Calculated properties

AlGa2As2Sb(100) surface (space group No. 31), t_film = 8.2 Å by vdW-DF-C09 → electron affinity 3.98 eV